Calculated properties

| formula | space group | theory | remark | result |
|---|---|---|---|---|
| Mo$_{4}$N$_{6}$WZr | P3m1 | r²SCAN | - | cell volume per atom 10.4 Å³ per atom |
| MnPt$_{3}$ | P4/mmm | PET-OMat-S (machine-learned potential) | not the ground state | formation energy -0.37 eV atom⁻¹ |